DFT results

monoclinic HfO2, Se_{O} center, O site type: 3 × Hf at mean 2.08 Å, spin polarization 0 μB at q = 0 and 1 μB at q = -1 by r²SCAN (remark: one charge would lose its carrier to a band; the host also self-traps holes; such values missed their lab check) => free-to-bound emission linewidth at 0 K (hole capture in charge state -1) 0.48 eV
β-Si3N4, Os_{Si} center, spin-polarized, total moment 2 μB at charge state -4 and 1 μB at charge state -5, not the lowest-energy structure but a metastable one at charge state -5 by r²SCAN (remark: one charge is never the lowest (negative U); the spin is unsure; an unsure charge correction; such values missed their lab check) => free-to-bound emission linewidth at 0 K (hole capture in charge state -5) 0.46 eV